We ran r2SCAN on AgRh2Mg2Sc5 (space group P4/mbm) and found that its nearest neighbours (Sc–Rh) is 2.60 Å, its nearest neighbours (Sc–Ag) is 2.96 Å and its nearest neighbours (Mg–Rh) is 3.06 Å.
We ran r2SCAN on VMgAsO6 (space group P-31c) and found that its nearest neighbours (As–O) is 1.82 Å, its nearest neighbours (V–O) is 1.87 Å and its nearest neighbours (Mg–O) is 2.14 Å.
When C10H8CdN2O2S2 (space group P21/c) is calculated with r²SCAN+rVV10, the nearest neighbours (H–C) is 1.08 Å, the nearest neighbours (N–O) is 1.33 Å, the nearest neighbours (N–C) is 1.36 Å, the nearest neighbours (C–S) is 1.71 Å and the nearest neighbours (Cd–O) is 2.40 Å.
When Cu3TmS3 (space group R-3) is calculated with r2SCAN, the nearest neighbours (Cu–S) is 2.30 Å and the nearest neighbours (Tm–S) is 2.70 Å.
We ran r2SCAN on Zn2SnTa2O8 (space group C2/c) and found that its nearest neighbours (Ta–O) is 1.84 Å, its nearest neighbours (Zn–O) is 1.94 Å and its nearest neighbours (Sn–O) is 2.40 Å.
We ran r²SCAN+rVV10 on Mg2TlCs3I8 (space group P-3m1) and found that its nearest neighbours (Mg–I) is 2.65 Å, its nearest neighbours (Tl–I) is 3.32 Å and its nearest neighbours (Cs–I) is 3.67 Å.
We ran r²SCAN+rVV10 on Cs3RbK2As2 (space group P3m1) and found that its nearest neighbours (K–As) is 3.39 Å, its nearest neighbours (Rb–As) is 3.70 Å, its nearest neighbours (Cs–As) is 3.71 Å, its nearest neighbours (Cs–Rb) is 3.74 Å and its nearest neighbours (Cs–Cs) is 3.75 Å.
We ran r²SCAN+rVV10 on KNa2TlCl6 (space group R3) and found that its nearest neighbours (Tl–Cl) is 2.60 Å, its nearest neighbours (Na–Cl) is 2.71 Å and its nearest neighbours (K–Cl) is 2.99 Å.
When ZnBiCsF6 (space group P-31c) is calculated with r2SCAN, the nearest neighbours (Zn–F) is 2.04 Å, the nearest neighbours (Bi–F) is 2.27 Å and the nearest neighbours (Cs–F) is 3.03 Å.
We ran r²SCAN+U on InNi2O4 (space group Fd-3m) and found that its nearest neighbours (Ni–O) is 2.02 Å and its nearest neighbours (In–O) is 2.06 Å.
We ran r2SCAN on Au5In2Sb2 (space group P-1) and found that its nearest neighbours (Au–Au) is 2.73 Å, its nearest neighbours (Au–Sb) is 2.74 Å and its nearest neighbours (Au–In) is 2.81 Å.
We ran r2SCAN on HfNbMo2 (space group Fm-3m) and found that its nearest neighbours (Hf–Mo) is 2.82 Å and its nearest neighbours (Nb–Mo) is 2.82 Å.
When TaNiCu2O6 (space group P1) is calculated with r²SCAN+U, the nearest neighbours (Ta–O) is 1.88 Å, the nearest neighbours (Cu–O) is 1.94 Å and the nearest neighbours (Ni–O) is 2.00 Å.
When AlHfIr2 (space group P4/mmm) is calculated with r2SCAN, the nearest neighbours (Ir–Al) is 2.74 Å and the nearest neighbours (Ir–Hf) is 2.74 Å.
When Sr2SnIrO6 (space group P21/c) is calculated with r2SCAN, the nearest neighbours (Ir–O) is 2.00 Å, the nearest neighbours (Sn–O) is 2.04 Å and the nearest neighbours (Sr–O) is 2.49 Å.
We ran r²SCAN+rVV10 on C6H12CaO12Zn (space group C2/c) and found that its nearest neighbours (H–O) is 0.97 Å, its nearest neighbours (H–C) is 1.09 Å, its nearest neighbours (C–O) is 1.25 Å, its nearest neighbours (Zn–O) is 2.04 Å and its nearest neighbours (Ca–O) is 2.38 Å.
When HoNdH2Cl4 (space group P-6m2) is calculated with r²SCAN+rVV10, the nearest neighbours (Ho–H) is 2.19 Å, the nearest neighbours (Nd–H) is 2.19 Å, the nearest neighbours (Ho–Cl) is 2.78 Å and the nearest neighbours (Nd–Cl) is 2.85 Å.
We ran r²SCAN+U on TiMn3La4O12 (space group P-1) and found that its nearest neighbours (Mn–O) is 1.91 Å, its nearest neighbours (Ti–O) is 1.96 Å and its nearest neighbours (La–O) is 2.40 Å.
We ran r2SCAN on Ga2Sc6CN (space group Fm-3m) and found that its nearest neighbours (Sc–N) is 2.20 Å, its nearest neighbours (Sc–C) is 2.21 Å and its nearest neighbours (Sc–Ga) is 3.12 Å.
When cubic terbium trihydride is calculated with r2SCAN, the nearest neighbours (H–H) is 2.24 Å and the nearest neighbours (Tb–H) is 2.24 Å.
We ran r2SCAN on SnRh2SrAs (space group P4/nmm) and found that its nearest neighbours (Rh–As) is 2.45 Å, its nearest neighbours (Rh–Sn) is 2.69 Å and its nearest neighbours (Sr–Rh) is 3.29 Å.
When Cs4SeS (space group P4/mmm) is calculated with r²SCAN+rVV10, the nearest neighbours (Cs–S) is 3.52 Å and the nearest neighbours (Cs–Se) is 3.59 Å.
We ran r2SCAN on ZnPtMg3 (space group Pmmn) and found that its nearest neighbours (Pt–Zn) is 2.50 Å and its nearest neighbours (Mg–Pt) is 2.63 Å.
We ran r2SCAN on RhRu5Hf6 (space group Immm) and found that its nearest neighbours (Hf–Ru) is 2.79 Å and its nearest neighbours (Hf–Rh) is 2.81 Å.